DFT results

AuAgBa2O4 (space group C2/m, no. 12) was studied in DFT-PBEsol, where its transverse elastic wave velocity in the polycrystal equals 1.703 km/s and its θD from elastic constants equals 220.8 K.